First-principles data

intermetallic Rh7Sn3 (C2/m, No. 12), +3% [010] uniaxial strain / r2SCAN / longest Sn–neighbour distance in the first coordination sphere: 3.268 Å / strain averaged over the two transverse directions: -1.075 %
CuBiO2 (copper bismuth oxide) (P21/m, No. 11) / rev-vdW-DF2 / formation enthalpy: -1.04 eV per atom
L12 Pd3Fe, -2.4% [110] uniaxial strain / r2SCAN / N(E) within ~0.2 eV of EF: 0.551 states/eV per atom / mean Fermi velocity ⟨vF⟩: 3.731 10⁵ m/s / spin polarisation near the Fermi level: -48.56 % / maximum local spin moment: 3.571 μ_B / energy difference ΔE with respect to the unstrained lattice: 6.080 meV atom⁻¹ / applied uniaxial stress (σ > 0 for tension): -5.883 GPa; vs experimental value: unstrained Pd3Fe (Cu3Au type, Pm-3m): ordered moment = 2.72 μB (for Fe, ordered state)
intermetallic Ta3W3Mo2 (Cmm2, No. 35) / LDA / formation enthalpy: -0.06 eV per atom
NiAs-type titanium monoselenide / r2SCAN / lowest optical phonon frequency at Γ (imaginary shown as negative): 170.4 cm-1
Zn4Ga2N (zinc gallium nitride) (I41/amd, No. 141), same cell size and shape as Mg4Ga2N / r2SCAN / calculated bandgap energy: 0.00 eV
intermetallic VMnAl2 (P4/mmm, No. 123) / HSE06 (remark: doubtful) / V/N: 14.5 Å^3/atom
Cs4Ta3NbO12 (cesium tantalum niobium oxide) (Im-3m, No. 229) / AM05 / calculated bandgap energy: 1.65 eV
Sc6AsN5 (P31m, No. 157), (0001) biaxial strain, ε = +0.5% / HSE06 / lattice strain perpendicular to the (0001) planes: -0.820 %
CaIn2Bi2 (P63/mmc) / PBEsol / V/N: 33.6 Å^3/atom
Li2MgBr4 (lithium magnesium bromide) (Cmmm, No. 65) / PBEsol / V/N: 22.9 Å^3/atom
HgMgTe2 (mercury magnesium telluride) (R3m, No. 160) / r2SCAN / lowest optical phonon frequency at Γ (imaginary shown as negative): 27.93 cm-1
Cu2Zr8AsP (P4/m, No. 83), under 20 GPa pressure / PBEsol / V/N: 16.5 Å^3/atom
C4H16Cl6N2Pt (Immm, No. 71), under 8 GPa pressure / r2SCAN+D3(BJ) (remark: doubtful: the cell isn't fully relaxed) / electron effective mass: 0.86 m₀
intermetallic Ni2CoAl3 (P4/mmm, No. 123) / r2SCAN / N(E) within ~0.2 eV of EF: 0.452 states/eV per atom
CaLaPS (R-3m, No. 166) / PBEsol / elastic constant C13: 39.20 GPa / elastic constant C33: 78.64 GPa / elastic constant C44: 37.27 GPa / polycrystalline Poisson's ratio ν (Hill average): 0.365 / isotropic aggregate VP: 4.643 km s⁻¹ / isotropic aggregate VS: 2.143 km s⁻¹